DFT results

OFR2 run on YAgAl [P-6m2], neutral Y-on-Ag antisite defect, supercell of 36 atoms finished: density of electronic states g(E) within roughly 0.4 eV on either side of the Fermi level = 0.607 states/eV per atom
optB88-vdW run on Y2Sc3InN6 [P2/m] finished: calculated largest energy gap near the Fermi level = 0.616 eV, calculated energy of the lowest unoccupied state relative to the highest occupied state = 0.616 eV
DFT-PBEsol run on LaCuRuGe2 [F222] finished: density of electronic states g(E) within roughly 0.4 eV on either side of the Fermi level = 0.768 states/eV per atom, Voigt–Reuss–Hill shear modulus = 41.91 GPa, VRH Young's modulus = 112.0 GPa, ν_VRH = 0.337, longitudinal sound speed in the polycrystalline material = 4.535 km/s, polycrystalline transverse sound velocity = 2.251 km/s
r2SCAN+rVV10 run on La4YSe5 [I4/mmm], (110) surface, 6.0 Å film finished: density of electronic states g(E) within roughly 0.2 eV on either side of the Fermi level = 0.397 states/eV per atom
DFT (LDA) run on CaOBr [C2/m], 2D sheet, 3-layer slab finished: IP = 7.97 eV
DFT-r2SCAN run on ordered ZnSe0.2Te0.8 [I-4m2], (1 0 0) slab, 4.2 Å thick layer finished: IP = 5.59 eV
optPBE-vdW run on B2 MnPd [Pm-3m], In atom occupying a Mn lattice site, sublattice concentration 1/16 finished: density of electronic states g(E) within roughly 0.4 eV on either side of the Fermi level = 0.646 states/eV per atom, spin polarisation of the electronic states near the Fermi level = -4.87 %, total spin magnetic moment of the cell = 4.046 μB, highest spin magnetic moment among all atomic sites = 3.786 μB
DFT (LDA) run on Zn8AgSe9 [Cm], intermediate defect pair (remark: doubtful: it includes the strain energy of another functional's geometry) finished: energy of the pair relative to the two isolated defects = -0.045 eV
HISS run on In2Al2PAs3 [Pmm2], Ga atom occupying an In lattice site (next to 4 As), sublattice concentration 1/8 finished: calculated largest energy gap near the Fermi level = 2.168 eV, calculated energy of the lowest unoccupied state relative to the highest occupied state = 2.168 eV
DFT-r2SCAN run on Mn2VS4 [C2/m], (0 0 1) slab, 10.4 Å thick layer finished: mean NN distance = 2.344 Å, slab thickness between the outermost nuclei = 10.31 Å, closest atom–atom distance = 2.256 Å
DFT-r2SCAN run on Sn5SiGe8 [Cm] finished: density of electronic states g(E) within roughly 0.4 eV on either side of the Fermi level = 0.041 states/eV per atom, formation energy referenced to the C2/m phases of Sn3Ge4 and Si3Ge4 = 15.74 meV atom⁻¹
r2SCAN+D3(BJ)-ATM run on TaAs [I41md], W atom occupying a Ta lattice site, sublattice concentration 1/18 finished: substitutional energy = 1.47 eV
TM run on Zr6C5O [C2/m] finished: density of electronic states g(E) within roughly 0.4 eV on either side of the Fermi level = 0.231 states/eV per atom
r2SCAN+rVV10 run on Ta4W4Mo3 [C2/m] finished: average volume per atom = 16.3 Å³/atom
PBEsol+DMFT run on PtNiGa [P-1] finished: maximum dynamically screened moment of a d shell in the paramagnetic state = 0.157 μB, largest equal-time local magnetic moment of any d shell = 0.997 μB, quasi-particle mass in units of the bare band mass = 1.435
SOGGA run on Sr2Cu2Zn [C2/m], Au atom occupying a Cu lattice site, sublattice concentration 1/14 finished: density of electronic states g(E) within roughly 0.4 eV on either side of the Fermi level = 0.541 states/eV per atom